First-principles data

Compound; Space group; Functional; Energy above competing phases [meV/atom]
NaNbTe2; P-6m2; r²SCAN+rVV10; 17